free-standing 4-cation-layer (0001) slab of hexagonal P-3m1 La2O3, Miller indices referred to a 3.9 × 3.9 × 6.1 Å cell, under -2% biaxial strain, clean surfaces
functional: r2SCAN+rVV10
remark: not checked against measurements
average bond length of 3-fold coordinated surface O: 2.32 Å
average q_Bader of surface O bound to 3 cations: -1.36 e

4-cation-layer free-standing (110) slab of α-PbO2-structured GeO2 (Pbcn), indexed with a = 4.3 Å, b = 5.3 Å, c = 4.8 Å, coverage of 3 H2O per 33 Å² on each surface
functional: r2SCAN+rVV10
remark: not checked against measurements
average bond length of 3-fold coordinated surface O: 1.89 Å
average q_Bader of surface O bound to 3 cations: -1.30 e
average bond length of surface OH bonded to 1 metal atom: 1.83 Å
average net charge from Bader analysis of surface OH coordinated to 1 metal center: -0.63 e
⟨d_M–OH⟩ for surface μ_2-OH: 1.91 Å
average q_Bader of surface OH bound to 2 cations: -0.63 e